Calculated properties

formula; symmetry; method; remark; energy relative to the composition-weighted average of Sc3Pd2Ga4 and Sc3Pd2Al4 in their P-6 forms [meV/atom]
Sc3Pd2Al3Ga; P-6, #174; r²SCAN; doubtful: the cell and its end members may not have kept one structure; -50.96